First-principles data

Formula & Case & Theory & Remark & Energy relative to the rutile phase [meV per formula unit] \\
\hline
anatase TiO2 with 2 In for Ti and 1 W for Ti in 16 formula units & lowest arrangement found, stress-free & HSE06 on r2SCAN+rVV10 geometries & the same calculation in r2SCAN+rVV10 missed its lab check; the rutile cell can't hold a distortion that may lower it; these methods wrongly put other TiO2 phases below rutile & -58.9 \\